LAK on r²SCAN geometries gives V-substituted ZnO (P63mc, Zn-site dopant fraction 6.25%, dopant concentration 2.6×10²¹ cm⁻³) (periodic array of neutral dopants, at the undoped r2SCAN lattice, no spin-orbit coupling) (remark: the same calculation in HSE06 missed its lab check) a m*_opt ∥ c (undoped host, rigid bands, same n) of 0.567 m_e and a rigid-band optical mass m*_opt perpendicular to c of the undoped crystal at matched electron density of 0.586 m_e.